DFT results

## CrGa₂O₅ [P2/m]
r2SCAN+U results
formation enthalpy: -2.1 eV atom⁻¹

## Zr2GeN4 [P21/m]
r2SCAN results
formation enthalpy: -1.2 eV atom⁻¹

## Mn₂PN₃ [Cmc2₁]
r2SCAN results
formation enthalpy: -0.7 eV atom⁻¹

## FeCoNiCuO₄ [P2₁/m]
r2SCAN+U results
formation enthalpy: -1.2 eV atom⁻¹